Relaxed structures from a DFT study of Pt at the Σ3 (111)[1-10] symmetric tilt grain boundary in bcc Mo

They can include metastable forms and reference structures, such as a clean host or a free molecule. Learned potentials proposed many of the starting structures, and made any amorphous part.

A periodic cell (119 Mo and 1 Pt atoms), relaxed in r2SCAN with the first 20 atoms held:
120
Lattice="8.9117 0 0 4.4559 7.7178 0 0 0 27.8113" pbc="T T T"
Mo 3.343 1.931 0.007
Mo 7.799 1.931 0.007
Mo 5.571 5.79 0.007
Mo 10.027 5.79 0.007
Mo 1.059 0.777 1.217
Mo 5.514 0.777 1.217
Mo 3.287 4.636 1.217
Mo 7.742 4.636 1.217
Mo 5.517 3.34 1.918
Mo 9.973 3.34 1.918
Mo 7.745 7.199 1.918
Mo 12.201 7.199 1.918
Mo 5.622 3.091 25.906
Mo 10.078 3.091 25.906
Mo 7.85 6.95 25.906
Mo 12.306 6.95 25.906
Mo 1.17 0.511 26.603
Mo 5.626 0.511 26.603
Mo 3.398 4.37 26.603
Mo 7.854 4.37 26.603
Mo 3.286 2.061 2.857
Mo 7.742 2.062 2.857
Mo 5.514 5.921 2.857
Mo 9.97 5.92 2.857
Mo 1.063 0.766 3.791
Mo 5.518 0.766 3.791
Mo 3.291 4.625 3.791
Mo 7.747 4.625 3.791
Mo 5.516 3.345 4.678
Mo 9.972 3.345 4.679
Mo 7.744 7.203 4.678
Mo 12.2 7.203 4.678
Mo 3.288 2.054 5.583
Mo 7.745 2.054 5.582
Mo 5.517 5.912 5.584
Mo 9.973 5.912 5.583
Mo 1.062 0.766 6.5
Mo 5.519 0.766 6.5
Mo 3.29 4.624 6.503
Mo 7.746 4.624 6.502
Mo 5.52 3.337 7.415
Mo 9.975 3.338 7.412
Mo 7.748 7.197 7.41
Mo 12.203 7.197 7.411
Mo 3.29 2.051 8.329
Mo 7.75 2.051 8.329
Mo 5.52 5.911 8.33
Mo 9.976 5.91 8.329
Mo 1.065 0.76 9.234
Mo 5.519 0.766 9.231
Mo 3.296 4.621 9.236
Mo 7.743 4.622 9.234
Mo 5.522 3.329 10.127
Mo 9.98 3.33 10.124
Mo 7.751 7.183 10.119
Mo 12.207 7.182 10.121
Mo 3.297 2.054 11.059
Mo 7.747 2.051 11.052
Mo 5.52 5.895 11.073
Mo 9.978 5.905 11.056
Mo 1.073 0.744 11.971
Mo 5.524 0.771 11.96
Mo 3.326 4.594 12.006
Mo 7.729 4.597 11.99
Mo 9.972 3.319 12.705
Mo 7.752 7.2 12.706
Mo 12.204 7.206 12.707
Mo 5.533 3.303 12.778
Mo 3.342 1.934 13.874
Mo 7.793 1.935 13.861
Mo 5.567 5.791 13.893
Mo 10.025 5.789 13.86
Mo 10.073 3.104 15.128
Mo 7.842 6.955 15.131
Mo 12.301 6.954 15.129
Pt 5.601 3.121 15.277
Mo 5.617 0.495 15.748
Mo 1.159 0.536 15.792
Mo 3.331 4.421 15.788
Mo 7.887 4.412 15.77
Mo 3.425 1.832 16.735
Mo 7.806 1.835 16.727
Mo 5.617 5.636 16.745
Mo 10.072 5.673 16.78
Mo 10.069 3.1 17.684
Mo 7.844 6.966 17.68
Mo 12.3 6.97 17.682
Mo 5.619 3.099 17.831
Mo 1.162 0.527 18.555
Mo 5.62 0.534 18.587
Mo 3.396 4.377 18.586
Mo 7.841 4.375 18.588
Mo 3.378 1.805 19.492
Mo 7.86 1.805 19.493
Mo 5.619 5.685 19.489
Mo 10.075 5.671 19.484
Mo 5.62 3.095 20.441
Mo 10.077 3.092 20.406
Mo 7.846 6.954 20.404
Mo 12.307 6.953 20.405
Mo 1.166 0.518 21.32
Mo 5.621 0.517 21.317
Mo 3.391 4.382 21.318
Mo 7.852 4.382 21.318
Mo 3.392 1.799 22.237
Mo 7.853 1.799 22.237
Mo 5.623 5.663 22.238
Mo 10.079 5.66 22.238
Mo 5.624 3.087 23.143
Mo 10.079 3.088 23.138
Mo 7.853 6.946 23.138
Mo 12.306 6.946 23.139
Mo 1.166 0.52 24.033
Mo 5.622 0.52 24.034
Mo 3.394 4.38 24.035
Mo 7.851 4.379 24.035
Mo 3.397 1.795 24.963
Mo 7.854 1.795 24.964
Mo 5.626 5.655 24.963
Mo 10.081 5.654 24.962

A periodic cell (119 Mo and 1 Pt atoms), relaxed in r2SCAN with the first 20 atoms held:
120
Lattice="8.9117 0 0 4.4559 7.7178 0 0 0 27.8113" pbc="T T T"
Mo 3.343 1.931 0.007
Mo 7.799 1.931 0.007
Mo 5.571 5.79 0.007
Mo 10.027 5.79 0.007
Mo 1.059 0.777 1.217
Mo 5.514 0.777 1.217
Mo 3.287 4.636 1.217
Mo 7.742 4.636 1.217
Mo 5.517 3.34 1.918
Mo 9.973 3.34 1.918
Mo 7.745 7.199 1.918
Mo 12.201 7.199 1.918
Mo 5.622 3.091 25.906
Mo 10.078 3.091 25.906
Mo 7.85 6.95 25.906
Mo 12.306 6.95 25.906
Mo 1.17 0.511 26.603
Mo 5.626 0.511 26.603
Mo 3.398 4.37 26.603
Mo 7.854 4.37 26.603
Mo 3.285 2.061 2.859
Mo 7.742 2.061 2.859
Mo 5.513 5.921 2.859
Mo 9.969 5.92 2.86
Mo 1.062 0.766 3.79
Mo 5.517 0.766 3.789
Mo 3.289 4.625 3.787
Mo 7.746 4.626 3.787
Mo 5.515 3.344 4.68
Mo 9.971 3.345 4.684
Mo 7.743 7.203 4.684
Mo 12.198 7.203 4.684
Mo 3.284 2.052 5.584
Mo 7.745 2.053 5.583
Mo 5.514 5.915 5.586
Mo 9.97 5.913 5.584
Mo 1.059 0.765 6.502
Mo 5.516 0.762 6.505
Mo 3.285 4.627 6.503
Mo 7.746 4.627 6.504
Mo 5.516 3.337 7.381
Mo 9.971 3.334 7.418
Mo 7.743 7.199 7.416
Mo 12.2 7.2 7.417
Mo 3.275 2.043 8.331
Mo 7.757 2.043 8.332
Mo 5.516 5.924 8.33
Mo 9.972 5.909 8.338
Mo 5.515 0.769 9.24
Mo 3.297 4.617 9.234
Mo 7.734 4.618 9.235
Mo 1.061 0.759 9.268
Mo 5.517 3.332 9.992
Mo 9.975 3.326 10.143
Mo 7.74 7.185 10.138
Mo 12.208 7.183 10.14
Mo 9.973 5.9 11.042
Mo 3.322 2.065 11.086
Mo 7.714 2.063 11.078
Mo 5.516 5.858 11.098
Mo 1.067 0.749 12.029
Mo 5.519 0.686 12.031
Mo 3.262 4.632 12.068
Mo 7.786 4.638 12.059
Pt 5.526 3.299 12.546
Mo 9.972 3.327 12.691
Mo 7.75 7.186 12.694
Mo 12.197 7.188 12.694
Mo 3.345 1.925 13.946
Mo 7.799 1.924 13.932
Mo 5.57 5.779 13.965
Mo 10.025 5.786 13.962
Mo 5.609 3.126 15.044
Mo 10.082 3.095 15.116
Mo 12.319 6.948 15.116
Mo 7.833 6.954 15.116
Mo 5.617 0.567 15.811
Mo 7.823 4.378 15.84
Mo 1.159 0.543 15.852
Mo 3.406 4.382 15.859
Mo 3.402 1.812 16.76
Mo 7.839 1.815 16.752
Mo 5.622 5.667 16.771
Mo 10.076 5.673 16.766
Mo 5.619 3.1 17.695
Mo 10.073 3.104 17.704
Mo 7.85 6.963 17.698
Mo 12.299 6.965 17.701
Mo 1.165 0.526 18.589
Mo 5.624 0.527 18.587
Mo 3.397 4.379 18.591
Mo 7.849 4.378 18.589
Mo 3.393 1.81 19.493
Mo 7.85 1.811 19.492
Mo 5.623 5.672 19.493
Mo 10.078 5.67 19.493
Mo 5.622 3.095 20.407
Mo 10.079 3.095 20.412
Mo 7.85 6.952 20.41
Mo 12.307 6.952 20.411
Mo 1.167 0.518 21.322
Mo 5.623 0.519 21.319
Mo 3.396 4.378 21.322
Mo 7.851 4.378 21.321
Mo 3.397 1.8 22.239
Mo 7.852 1.8 22.238
Mo 5.625 5.659 22.239
Mo 10.08 5.659 22.239
Mo 5.625 3.085 23.145
Mo 10.081 3.086 23.145
Mo 7.853 6.945 23.144
Mo 12.308 6.945 23.145
Mo 1.167 0.52 24.031
Mo 5.623 0.52 24.032
Mo 3.395 4.379 24.032
Mo 7.851 4.378 24.032
Mo 3.398 1.795 24.966
Mo 7.854 1.795 24.966
Mo 5.626 5.654 24.965
Mo 10.082 5.654 24.965

A periodic cell (119 Mo and 1 Pt atoms), relaxed in r2SCAN with the first 20 atoms held:
120
Lattice="8.9117 0 0 4.4559 7.7178 0 0 0 27.8113" pbc="T T T"
Mo 3.343 1.931 0.007
Mo 7.799 1.931 0.007
Mo 5.571 5.79 0.007
Mo 10.027 5.79 0.007
Mo 1.059 0.777 1.217
Mo 5.514 0.777 1.217
Mo 3.287 4.636 1.217
Mo 7.742 4.636 1.217
Mo 5.517 3.34 1.918
Mo 9.973 3.34 1.918
Mo 7.745 7.199 1.918
Mo 12.201 7.199 1.918
Mo 5.622 3.091 25.906
Mo 10.078 3.091 25.906
Mo 7.85 6.95 25.906
Mo 12.306 6.95 25.906
Mo 1.17 0.511 26.603
Mo 5.626 0.511 26.603
Mo 3.398 4.37 26.603
Mo 7.854 4.37 26.603
Mo 3.286 2.06 2.861
Mo 7.742 2.059 2.86
Mo 5.514 5.92 2.86
Mo 9.971 5.919 2.86
Mo 1.064 0.764 3.792
Mo 5.519 0.764 3.792
Mo 3.291 4.623 3.791
Mo 7.747 4.623 3.792
Mo 5.518 3.341 4.681
Mo 9.972 3.341 4.681
Mo 7.745 7.199 4.681
Mo 12.201 7.2 4.682
Mo 3.29 2.049 5.588
Mo 7.746 2.048 5.586
Mo 5.516 5.908 5.586
Mo 9.975 5.908 5.586
Mo 1.065 0.762 6.503
Mo 5.518 0.762 6.504
Mo 3.292 4.618 6.504
Mo 7.747 4.619 6.505
Mo 5.523 3.333 7.414
Mo 9.973 3.333 7.414
Mo 7.748 7.187 7.412
Mo 12.204 7.19 7.422
Mo 3.294 2.043 8.322
Mo 7.75 2.039 8.332
Mo 5.517 5.905 8.33
Mo 9.982 5.905 8.331
Mo 1.072 0.757 9.244
Mo 5.515 0.757 9.244
Mo 3.294 4.603 9.244
Mo 7.75 4.611 9.238
Mo 5.529 3.322 10.124
Mo 9.978 3.32 10.127
Mo 7.752 7.169 10.122
Mo 12.209 7.176 10.141
Mo 3.296 2.034 11.056
Mo 7.753 2.028 11.063
Mo 5.513 5.897 11.064
Mo 9.989 5.895 11.062
Mo 1.086 0.743 12.019
Mo 5.515 0.744 12.014
Mo 3.301 4.586 12.029
Mo 7.759 4.592 11.987
Mo 5.546 3.321 12.683
Mo 9.965 3.32 12.697
Mo 7.755 7.144 12.664
Mo 12.207 7.178 12.703
Pt 3.346 1.933 13.911
Mo 7.797 1.94 13.906
Mo 5.581 5.779 13.917
Mo 10.014 5.78 13.913
Mo 5.63 3.127 15.144
Mo 7.84 6.954 15.124
Mo 12.299 6.965 15.12
Mo 10.046 3.13 15.157
Mo 1.167 0.555 15.8
Mo 5.603 0.553 15.794
Mo 3.383 4.39 15.809
Mo 7.838 4.409 15.836
Mo 3.388 1.822 16.767
Mo 7.842 1.811 16.758
Mo 5.61 5.687 16.761
Mo 10.078 5.689 16.761
Mo 5.621 3.113 17.7
Mo 10.063 3.115 17.702
Mo 7.843 6.967 17.695
Mo 12.299 6.971 17.682
Mo 1.169 0.535 18.579
Mo 5.611 0.535 18.58
Mo 3.39 4.382 18.579
Mo 7.846 4.39 18.585
Mo 3.391 1.818 19.5
Mo 7.847 1.813 19.493
Mo 5.615 5.68 19.49
Mo 10.079 5.68 19.491
Mo 5.622 3.102 20.409
Mo 10.073 3.102 20.41
Mo 7.847 6.955 20.408
Mo 12.303 6.958 20.4
Mo 1.167 0.525 21.318
Mo 5.619 0.525 21.318
Mo 3.393 4.381 21.318
Mo 7.849 4.383 21.318
Mo 3.395 1.803 22.234
Mo 7.85 1.803 22.236
Mo 5.621 5.664 22.236
Mo 10.08 5.664 22.236
Mo 5.625 3.089 23.142
Mo 10.079 3.089 23.142
Mo 7.851 6.948 23.142
Mo 12.308 6.948 23.14
Mo 1.166 0.522 24.031
Mo 5.622 0.522 24.031
Mo 3.394 4.381 24.031
Mo 7.85 4.381 24.031
Mo 3.398 1.797 24.962
Mo 7.854 1.796 24.962
Mo 5.625 5.656 24.962
Mo 10.082 5.656 24.962

A periodic cell (120 Mo and 1 Pt atoms), relaxed in r2SCAN with the first 20 atoms held:
121
Lattice="8.9117 0 0 4.4559 7.7178 0 0 0 27.8113" pbc="T T T"
Mo 3.343 1.931 0.007
Mo 7.799 1.931 0.007
Mo 5.571 5.79 0.007
Mo 10.027 5.79 0.007
Mo 1.059 0.777 1.217
Mo 5.514 0.777 1.217
Mo 3.287 4.636 1.217
Mo 7.742 4.636 1.217
Mo 5.517 3.34 1.918
Mo 9.973 3.34 1.918
Mo 7.745 7.199 1.918
Mo 12.201 7.199 1.918
Mo 5.622 3.091 25.906
Mo 10.078 3.091 25.906
Mo 7.85 6.95 25.906
Mo 12.306 6.95 25.906
Mo 1.17 0.511 26.603
Mo 5.626 0.511 26.603
Mo 3.398 4.37 26.603
Mo 7.854 4.37 26.603
Mo 3.288 2.058 2.838
Mo 7.742 2.058 2.838
Mo 5.515 5.917 2.838
Mo 9.97 5.917 2.834
Mo 1.065 0.762 3.763
Mo 5.52 0.761 3.767
Mo 3.292 4.62 3.767
Mo 7.748 4.62 3.767
Mo 5.518 3.337 4.642
Mo 9.974 3.34 4.64
Mo 7.749 7.194 4.64
Mo 12.2 7.194 4.64
Mo 3.293 2.046 5.538
Mo 7.746 2.046 5.537
Mo 5.519 5.901 5.538
Mo 9.975 5.902 5.535
Mo 1.066 0.754 6.438
Mo 5.522 0.755 6.455
Mo 3.296 4.612 6.456
Mo 7.747 4.612 6.456
Mo 9.979 3.336 7.349
Mo 7.762 7.178 7.347
Mo 12.196 7.178 7.347
Mo 5.524 3.324 7.358
Mo 3.306 2.04 8.255
Mo 7.743 2.04 8.254
Mo 5.524 5.883 8.258
Mo 9.981 5.892 8.253
Mo 1.069 0.745 9.059
Mo 5.526 0.737 9.175
Mo 3.295 4.603 9.177
Mo 7.757 4.605 9.177
Mo 9.986 3.347 10.046
Mo 7.787 7.149 10.042
Mo 12.181 7.148 10.044
Mo 5.529 3.307 10.064
Mo 3.309 2.029 10.944
Mo 7.748 2.028 10.942
Mo 5.528 5.867 10.951
Mo 9.989 5.87 11.007
Mo 1.071 0.743 11.521
Mo 5.533 0.72 11.93
Mo 3.313 4.578 11.941
Mo 7.757 4.579 11.935
Mo 7.775 7.141 12.64
Mo 5.536 3.282 12.665
Mo 9.991 3.285 12.677
Mo 12.212 7.146 12.654
Pt 1.107 0.632 13.912
Mo 3.443 1.987 13.908
Mo 7.692 1.995 13.885
Mo 5.574 5.657 13.945
Mo 10.023 5.785 13.913
Mo 7.828 6.993 15.149
Mo 5.598 3.136 15.158
Mo 10.059 3.146 15.185
Mo 12.282 6.988 15.161
Mo 5.605 0.566 15.882
Mo 3.376 4.416 15.892
Mo 7.831 4.413 15.888
Mo 1.158 0.537 16.303
Mo 10.062 5.7 16.817
Mo 3.393 1.837 16.878
Mo 7.826 1.837 16.874
Mo 5.61 5.682 16.882
Mo 5.61 3.12 17.759
Mo 10.066 3.153 17.781
Mo 7.872 6.959 17.777
Mo 12.262 6.96 17.778
Mo 5.614 0.536 18.646
Mo 3.38 4.401 18.648
Mo 7.846 4.399 18.647
Mo 1.158 0.538 18.765
Mo 3.396 1.829 19.567
Mo 7.834 1.83 19.566
Mo 5.615 5.672 19.568
Mo 10.071 5.683 19.569
Mo 5.616 3.105 20.465
Mo 10.073 3.116 20.476
Mo 7.855 6.958 20.474
Mo 12.29 6.957 20.475
Mo 1.163 0.528 21.384
Mo 5.618 0.53 21.366
Mo 3.393 4.386 21.367
Mo 7.844 4.386 21.367
Mo 3.395 1.808 22.285
Mo 7.846 1.808 22.284
Mo 5.621 5.664 22.285
Mo 10.076 5.667 22.287
Mo 5.622 3.091 23.18
Mo 10.078 3.095 23.183
Mo 7.852 6.949 23.184
Mo 12.303 6.949 23.183
Mo 1.165 0.523 24.059
Mo 5.621 0.523 24.055
Mo 3.394 4.382 24.055
Mo 7.849 4.382 24.055
Mo 3.398 1.798 24.985
Mo 7.852 1.798 24.985
Mo 5.625 5.656 24.986
Mo 10.081 5.656 24.988

A periodic cell (119 Mo and 1 Pt atoms), relaxed in r2SCAN with the first 20 atoms held:
120
Lattice="8.9117 0 0 4.4559 7.7178 0 0 0 27.8113" pbc="T T T"
Mo 3.343 1.931 0.007
Mo 7.799 1.931 0.007
Mo 5.571 5.79 0.007
Mo 10.027 5.79 0.007
Mo 1.059 0.777 1.217
Mo 5.514 0.777 1.217
Mo 3.287 4.636 1.217
Mo 7.742 4.636 1.217
Mo 5.517 3.34 1.918
Mo 9.973 3.34 1.918
Mo 7.745 7.199 1.918
Mo 12.201 7.199 1.918
Mo 5.622 3.091 25.906
Mo 10.078 3.091 25.906
Mo 7.85 6.95 25.906
Mo 12.306 6.95 25.906
Mo 1.17 0.511 26.603
Mo 5.626 0.511 26.603
Mo 3.398 4.37 26.603
Mo 7.854 4.37 26.603
Mo 3.286 2.061 2.859
Mo 7.742 2.06 2.859
Mo 5.514 5.919 2.859
Mo 9.97 5.919 2.859
Mo 1.063 0.764 3.792
Mo 5.519 0.764 3.793
Mo 3.291 4.623 3.793
Mo 7.748 4.623 3.793
Mo 5.517 3.342 4.681
Mo 9.972 3.341 4.68
Mo 7.745 7.2 4.681
Mo 12.2 7.2 4.681
Mo 3.289 2.049 5.585
Mo 7.746 2.049 5.585
Mo 5.518 5.91 5.585
Mo 9.973 5.909 5.587
Mo 1.063 0.762 6.505
Mo 5.519 0.762 6.505
Mo 3.291 4.62 6.505
Mo 7.747 4.62 6.505
Mo 5.52 3.333 7.414
Mo 9.976 3.331 7.416
Mo 7.746 7.193 7.416
Mo 12.206 7.192 7.416
Mo 3.292 2.044 8.332
Mo 7.749 2.045 8.332
Mo 5.521 5.906 8.332
Mo 9.976 5.905 8.332
Mo 1.066 0.755 9.247
Mo 5.522 0.755 9.241
Mo 3.294 4.613 9.241
Mo 7.748 4.613 9.24
Mo 5.524 3.32 10.116
Mo 9.98 3.32 10.126
Mo 7.752 7.179 10.134
Mo 12.207 7.179 10.131
Mo 3.298 2.035 11.069
Mo 7.75 2.035 11.07
Mo 5.525 5.895 11.066
Mo 9.979 5.896 11.065
Mo 1.069 0.743 12.002
Mo 5.527 0.743 11.989
Mo 3.299 4.599 11.977
Mo 7.755 4.599 11.982
Mo 5.525 3.319 12.685
Mo 9.984 3.319 12.709
Mo 7.76 7.166 12.719
Mo 12.204 7.163 12.714
Mo 3.31 1.92 13.931
Mo 7.83 1.915 13.936
Mo 5.566 5.82 13.926
Mo 10.021 5.796 13.901
Mo 5.612 3.117 15.114
Mo 10.06 3.19 15.145
Mo 7.878 6.965 15.158
Mo 12.244 6.966 15.151
Pt 1.142 0.586 15.459
Mo 3.374 4.419 15.842
Mo 7.842 4.42 15.847
Mo 5.608 0.547 15.854
Mo 5.614 5.683 16.745
Mo 3.397 1.835 16.756
Mo 7.826 1.837 16.765
Mo 10.069 5.691 16.768
Mo 5.613 3.12 17.719
Mo 10.069 3.095 17.695
Mo 7.828 6.983 17.707
Mo 12.314 6.984 17.701
Mo 1.163 0.533 18.569
Mo 5.616 0.54 18.59
Mo 3.392 4.394 18.584
Mo 7.841 4.394 18.587
Mo 3.39 1.823 19.49
Mo 7.845 1.823 19.49
Mo 5.617 5.681 19.492
Mo 10.075 5.679 19.481
Mo 5.619 3.104 20.409
Mo 10.075 3.103 20.407
Mo 7.847 6.961 20.411
Mo 12.303 6.962 20.409
Mo 1.165 0.527 21.306
Mo 5.62 0.524 21.319
Mo 3.39 4.387 21.318
Mo 7.851 4.387 21.319
Mo 3.394 1.807 22.234
Mo 7.85 1.807 22.234
Mo 5.622 5.665 22.234
Mo 10.078 5.665 22.237
Mo 5.623 3.092 23.14
Mo 10.079 3.086 23.139
Mo 7.847 6.952 23.139
Mo 12.31 6.952 23.138
Mo 1.166 0.523 24.034
Mo 5.622 0.523 24.032
Mo 3.394 4.383 24.032
Mo 7.85 4.383 24.032
Mo 3.399 1.798 24.963
Mo 7.852 1.798 24.963
Mo 5.625 5.656 24.963
Mo 10.081 5.655 24.958

A periodic cell (119 Mo and 1 Pt atoms), relaxed in r2SCAN with the first 20 atoms held:
120
Lattice="8.9117 0 0 4.4559 7.7178 0 0 0 27.8113" pbc="T T T"
Mo 3.343 1.931 0.007
Mo 7.799 1.931 0.007
Mo 5.571 5.79 0.007
Mo 10.027 5.79 0.007
Mo 1.059 0.777 1.217
Mo 5.514 0.777 1.217
Mo 3.287 4.636 1.217
Mo 7.742 4.636 1.217
Mo 5.517 3.34 1.918
Mo 9.973 3.34 1.918
Mo 7.745 7.199 1.918
Mo 12.201 7.199 1.918
Mo 5.622 3.091 25.906
Mo 10.078 3.091 25.906
Mo 7.85 6.95 25.906
Mo 12.306 6.95 25.906
Mo 1.17 0.511 26.603
Mo 5.626 0.511 26.603
Mo 3.398 4.37 26.603
Mo 7.854 4.37 26.603
Mo 3.288 2.061 2.859
Mo 7.741 2.061 2.858
Mo 5.514 5.919 2.859
Mo 9.97 5.919 2.864
Mo 1.063 0.765 3.788
Mo 5.52 0.764 3.79
Mo 3.291 4.624 3.791
Mo 7.747 4.624 3.791
Mo 5.517 3.342 4.682
Mo 9.973 3.337 4.683
Mo 7.742 7.203 4.684
Mo 12.205 7.203 4.683
Mo 3.291 2.05 5.588
Mo 7.745 2.05 5.588
Mo 5.518 5.909 5.586
Mo 9.973 5.91 5.584
Mo 1.064 0.763 6.514
Mo 5.519 0.759 6.503
Mo 3.289 4.622 6.503
Mo 7.75 4.622 6.503
Mo 5.521 3.333 7.413
Mo 9.977 3.333 7.411
Mo 7.747 7.192 7.415
Mo 12.206 7.191 7.413
Mo 3.295 2.044 8.331
Mo 7.749 2.045 8.33
Mo 5.522 5.904 8.33
Mo 9.977 5.908 8.342
Mo 5.523 0.757 9.239
Mo 3.297 4.611 9.234
Mo 7.749 4.611 9.235
Mo 1.065 0.758 9.254
Mo 5.527 3.319 10.103
Mo 9.981 3.306 10.114
Mo 7.734 7.188 10.127
Mo 12.227 7.188 10.123
Mo 3.31 2.043 11.068
Mo 7.744 2.041 11.075
Mo 5.525 5.872 11.055
Mo 9.982 5.894 11.058
Mo 5.533 0.728 11.98
Mo 3.294 4.598 11.969
Mo 7.768 4.596 11.975
Pt 1.087 0.711 12.332
Mo 5.525 3.316 12.707
Mo 9.991 3.353 12.665
Mo 7.805 7.134 12.677
Mo 12.173 7.133 12.675
Mo 3.311 1.908 13.893
Mo 7.827 1.91 13.899
Mo 5.57 5.829 13.882
Mo 10.027 5.781 13.925
Mo 5.616 3.109 15.136
Mo 10.065 3.124 15.104
Mo 7.847 6.971 15.112
Mo 12.286 6.972 15.111
Mo 1.158 0.54 15.823
Mo 5.612 0.544 15.845
Mo 3.386 4.4 15.832
Mo 7.839 4.401 15.838
Mo 3.387 1.824 16.753
Mo 7.844 1.823 16.757
Mo 5.614 5.679 16.75
Mo 10.071 5.68 16.758
Mo 5.615 3.109 17.706
Mo 10.071 3.111 17.688
Mo 7.843 6.969 17.696
Mo 12.298 6.968 17.693
Mo 1.162 0.53 18.575
Mo 5.617 0.532 18.582
Mo 3.392 4.389 18.582
Mo 7.844 4.389 18.582
Mo 3.39 1.816 19.49
Mo 7.849 1.816 19.489
Mo 5.619 5.675 19.491
Mo 10.075 5.674 19.491
Mo 5.62 3.098 20.408
Mo 10.075 3.096 20.405
Mo 7.846 6.959 20.406
Mo 12.305 6.959 20.406
Mo 1.166 0.521 21.317
Mo 5.621 0.522 21.317
Mo 3.393 4.381 21.317
Mo 7.849 4.381 21.317
Mo 3.394 1.803 22.236
Mo 7.851 1.803 22.236
Mo 5.622 5.662 22.236
Mo 10.079 5.661 22.234
Mo 5.624 3.088 23.142
Mo 10.08 3.088 23.142
Mo 7.852 6.946 23.142
Mo 12.307 6.946 23.142
Mo 1.166 0.521 24.03
Mo 5.622 0.521 24.029
Mo 3.394 4.381 24.029
Mo 7.85 4.381 24.029
Mo 3.398 1.796 24.963
Mo 7.854 1.796 24.963
Mo 5.626 5.655 24.963
Mo 10.081 5.655 24.964

A slab (120 Mo and 1 Pt atoms), relaxed in r2SCAN with the first 20 atoms held:
121
Lattice="8.9117 0 0 4.4559 7.7178 0 0 0 39.11" pbc="T T F"
Mo 5.629 3.098 18.113
Mo 10.085 3.098 18.113
Mo 7.857 6.957 18.113
Mo 12.313 6.957 18.113
Mo 1.177 0.522 18.783
Mo 5.633 0.522 18.783
Mo 3.405 4.381 18.783
Mo 7.861 4.381 18.783
Mo 3.335 1.945 20.019
Mo 7.791 1.945 20.019
Mo 5.563 5.804 20.019
Mo 10.019 5.804 20.019
Mo 1.04 0.786 21.205
Mo 5.496 0.786 21.205
Mo 3.268 4.644 21.205
Mo 7.724 4.644 21.205
Mo 5.498 3.351 21.928
Mo 9.954 3.351 21.928
Mo 7.726 7.21 21.928
Mo 12.182 7.21 21.928
Pt 3.403 4.371 5.59
Mo 3.404 1.764 6.459
Mo 7.86 1.799 6.469
Mo 5.664 5.678 6.457
Mo 10.056 5.678 6.456
Mo 5.625 3.095 7.191
Mo 10.096 3.095 7.191
Mo 7.86 6.944 7.204
Mo 12.316 6.935 7.191
Mo 1.186 0.508 7.92
Mo 5.623 0.509 7.92
Mo 7.86 4.38 7.923
Mo 3.405 4.374 8.123
Mo 3.405 1.81 8.944
Mo 7.861 1.802 8.925
Mo 5.627 5.658 8.945
Mo 10.094 5.658 8.945
Mo 12.317 6.966 9.849
Mo 5.649 3.08 9.851
Mo 10.073 3.079 9.851
Mo 7.861 6.947 9.852
Mo 1.176 0.518 10.778
Mo 5.634 0.518 10.778
Mo 3.405 4.377 10.828
Mo 7.861 4.375 10.779
Mo 3.405 1.804 11.689
Mo 7.861 1.804 11.695
Mo 5.633 5.663 11.689
Mo 10.089 5.663 11.689
Mo 5.638 3.085 12.612
Mo 10.085 3.085 12.612
Mo 7.862 6.947 12.616
Mo 12.317 6.952 12.612
Mo 1.18 0.513 13.511
Mo 5.632 0.513 13.511
Mo 3.406 4.375 13.509
Mo 7.862 4.377 13.511
Mo 3.406 1.8 14.421
Mo 7.862 1.8 14.421
Mo 5.635 5.659 14.421
Mo 10.09 5.659 14.422
Mo 5.635 3.088 15.322
Mo 10.09 3.088 15.322
Mo 7.863 6.948 15.324
Mo 12.318 6.949 15.323
Mo 1.176 0.523 16.219
Mo 5.631 0.523 16.219
Mo 3.404 4.382 16.221
Mo 7.859 4.382 16.22
Mo 3.407 1.802 17.155
Mo 7.863 1.802 17.156
Mo 5.635 5.66 17.154
Mo 10.091 5.66 17.154
Mo 3.266 2.073 22.866
Mo 7.722 2.073 22.866
Mo 5.494 5.932 22.866
Mo 9.949 5.932 22.865
Mo 1.042 0.782 23.8
Mo 5.497 0.782 23.8
Mo 3.27 4.641 23.8
Mo 7.725 4.641 23.8
Mo 5.494 3.359 24.684
Mo 9.95 3.359 24.684
Mo 7.722 7.217 24.684
Mo 12.177 7.217 24.684
Mo 3.266 2.07 25.587
Mo 7.722 2.07 25.587
Mo 5.494 5.929 25.587
Mo 9.95 5.929 25.587
Mo 1.039 0.782 26.494
Mo 5.495 0.782 26.494
Mo 3.267 4.641 26.494
Mo 7.723 4.641 26.494
Mo 5.495 3.357 27.411
Mo 9.951 3.357 27.411
Mo 7.723 7.216 27.411
Mo 12.179 7.216 27.411
Mo 3.267 2.071 28.325
Mo 7.722 2.071 28.325
Mo 5.494 5.93 28.325
Mo 9.95 5.93 28.325
Mo 1.039 0.782 29.26
Mo 5.495 0.782 29.26
Mo 3.267 4.64 29.26
Mo 7.723 4.64 29.26
Mo 5.495 3.355 30.153
Mo 9.951 3.355 30.153
Mo 7.723 7.214 30.153
Mo 12.178 7.213 30.153
Mo 3.267 2.065 31.159
Mo 7.723 2.065 31.159
Mo 5.495 5.924 31.159
Mo 9.951 5.924 31.159
Mo 1.039 0.781 31.883
Mo 5.495 0.781 31.883
Mo 3.267 4.64 31.883
Mo 7.723 4.64 31.883
Mo 5.495 3.348 32.607
Mo 9.951 3.348 32.607
Mo 7.723 7.207 32.607
Mo 12.179 7.207 32.607
